Nb2Co3Ni in P63/mmc, no spin by r²SCAN => heat of formation -0.02 eV per atom
KScTe2 (potassium scandium telluride) in #194 by r2SCAN+rVV10 => atomic volume 32.0 A^3/atom
KY2AsTe2 in #164 by PBE => D_calc 4.78 g/cm^3, energy relative to competing phases 32 meV/atom, crystal binding energy relative to isolated atoms 4.28 eV per atom
thortveitite-type Sc2Si2O7 by r²SCAN => K0 173 GPa
KIr2P2 (potassium iridium phosphide) in #139 by r²SCAN => heat of formation -0.74 eV per atom
Gd3SbO3 in #12 by PBE => D_calc 7.76 g/cm^3, energy relative to competing phases 3 meV/atom, crystal binding energy relative to isolated atoms 6.11 eV per atom
Ba3Zr4O11 (barium zirconium oxide) in #65 by HSE06 => calculated E_gap 4.48 eV
KTlSe2 (potassium thallium selenide) in #140 by r2SCAN+rVV10 => magnetic moment 0.00 Bohr magnetons per atom